r2SCAN+rVV10 gives AgInAl4Te8 [C2] a calculated dE_g^dir/d ln V of -1.13 eV and a bulk modulus (K) of 33.4 GPa.
HSE gives Tl2SeOF4 [Cmcm] a calculated band gap of 4.5 eV.